DFT results

GaAl2Sb3 (space group Cc), (010) surface, 19.5 Å film / HSE06 / calculated Eg^dir: 1.427 eV